Calculated properties

According to rev-vdW-DF2, AlCpCl2 adsorbed on Al/Ru-terminated RuAl(110) (remark: an adsorbate's ring lies on the surface, and has nearly left its metal) has a Al-Cl bond length within the adsorbate of 2.21 Å.